First-principles data

| compound | symmetry | method | mean electron mass [m_e] |
|---|---|---|---|
| SnGe$_{2}$N$_{4}$ | P2$_{1}$/m | MS2 | 0.18 |
| Cu2MnGeS4 | Pmn21 | r2SCAN | 1.16 |